Computed values

- orthorhombic Hf3TiPt6Ni6 [Fmm2]: DFT (PBEsol) (remark: doubtful: the average over energy may be far from the value at the Fermi level itself, and can even change the other way) DOS near EF (about ±0.4 eV) 0.409 states/eV per atom
- rhombohedral Sc2AuAl3 [R-3m], Au-site Pd (Pd_{Au}), 1 in every 8 substituted: r2SCAN meta-GGA substitution energy -0.53 eV
- kotulskite (palladium monotelluride) [P63/mmc], (10-10) face, thickness t = 3.6 Å: HSE06 hybrid DFT DOS near EF (about ±0.2 eV) 0.466 states/eV per atom
- tetragonal Rb2NaHgF6 [I4/m]: r2SCAN+SOC DOS near EF (about ±0.2 eV) 0.793 states/eV per atom
- monoclinic Mg2CdTe3 [Cc]: DFT (PBEsol) heat of formation -0.68 eV atom⁻¹
- Rb4KF5 [I4/m], Sr substituting for Rb, 1 in 12: HSE06 hybrid DFT (remark: doubtful: it includes the strain energy of another functional's geometry) substitution energy 0.32 eV
- InGa3AlSb5 [Cm], (010) surface, 8.8 Å film: HSE06 hybrid DFT average nearest-neighbor distance ⟨dNN⟩ 2.667 Å, slab thickness d between the centres of the outermost atoms 7.318 Å, shortest interatomic contact 2.633 Å
- triclinic Au3Cu7Ga4 [P-1], neutral Ga vacancy (V_{Ga}) (next to 4 Au and 6 Cu), 28-atom supercell: r2SCAN+rVV10 DOS near EF (about ±0.4 eV) 0.300 states/eV per atom
- orthorhombic SrGa2Te4 [Cccm], Sr-site La (La_{Sr}), La doping level: 16.7%: r2SCAN meta-GGA lattice parameter along the a axis 6.780 Å, b-axis lattice constant 11.72 Å, cell length c 11.78 Å, avg. dopant–NN distance (8 neighbors) 3.413 Å, volume change per atom -1.027 %
- fcc elemental silver, Ir substitutional (Ir_{Ag}), 1 in every 27 substituted: r2SCAN+SOC (remark: doubtful) DOS near EF (about ±0.4 eV) 0.269 states/eV per atom
- (11-20) trigonal Hf2ZrC2N surface [P-3m1], thickness t = 9.8 Å: DFT (PBEsol) surface energy γ 3.56 J/m^2
- tetragonal platinum monoboride [I4/mmm]: r2SCAN meta-GGA DOS near EF (about ±0.2 eV) 0.091 states/eV per atom
- (001) tetragonal Hf2TiO6 surface [P42/mnm], thickness t = 18.7 Å: HISS computed E_gap 4.77 eV
- InGa3Se4, atomically thin sheet: r2SCAN meta-GGA (remark: doubtful) ionisation energy 6.14 eV
- BeZn3Te2S2 [Cmm2]: DFT (PBEsol) heat of formation -0.55 eV atom⁻¹
- monoclinic Zr3Ta4C7 [Cm], Zr-site Hf (Hf_{Zr}) (site 2 of 3), 1 in every 9 substituted: r2SCAN meta-GGA DOS near EF (about ±0.4 eV) 0.256 states/eV per atom
- MgCd2HgTe4 [P3m1], (11-20) surface, 9.2 Å film: HSE06 hybrid DFT average nearest-neighbor distance ⟨dNN⟩ 2.770 Å, slab thickness d between the centres of the outermost atoms 7.378 Å, shortest interatomic contact 2.728 Å
- (010) monoclinic NiV2Se4 surface [C2/m], thickness t = 6.7 Å: DFT-LDA (remark: doubtful: it includes the strain energy of another functional's geometry) surface energy γ 0.83 J/m^2
- PdPtGe [I-4m2], (100) surface, 6.0 Å film: DFT-LDA (remark: doubtful: the k-mesh, or the interpolation on it, may be too coarse) work function Φ 4.90 eV
- tetragonal TiTa2Si2 [P4/mbm], Si-site Sb (Sb_{Si}), 1 in every 12 substituted: DFT (PBEsol) substitution energy 2.67 eV
- (11-20) hexagonal CsZnAs surface [P-6m2], thickness t = 6.3 Å: HSE06 hybrid DFT E_vac − E_CBM 2.13 eV
- rhombohedral Ba4PtO6 [R-3c]: DD-r2SCANH computed largest spacing between adjacent energy levels near the Fermi level 4.139 eV, computed HOMO-LUMO energy gap ΔEHL 4.139 eV
- Sn2GeS2Se4, atomically thin sheet: WC electron effective mass m* 0.36 m₀
- (100) monoclinic SrAgTaS4 surface [P21/m], thickness t = 11.8 Å: rev-vdW-DF2 ionisation energy 5.90 eV